DFT results

1. molybdenum dioxide (MoO2), film, in (111) orientation,, about 8 Å thick: PBEsol+DMFT largest persistent d-electron local moment in the paramagnet 1.856 μ_B, maximum instantaneous local moment of a d shell 2.184 μ_B
2. LuCu2O4 [I41/a], zinc substitutional on copper, 1 in 8: PBEsol+DMFT (remark: doubtful: the cells may differ in a second way, such as a distortion that only some of them made, so their differences needn't come from the stated change) largest persistent d-electron local moment in the paramagnet 0.528 μ_B
3. Ti6C5O [C2/m], (010) facet, 4.5 Å film: PBEsol+DMFT largest persistent d-electron local moment in the paramagnet 0.086 μ_B, maximum instantaneous local moment of a d shell 1.537 μ_B, m*/m_band 1.122
4. Nb2CSe2 [P-3m1]: PBEsol+DMFT largest persistent d-electron local moment in the paramagnet 0.036 μ_B, maximum instantaneous local moment of a d shell 1.670 μ_B, m*/m_band 1.054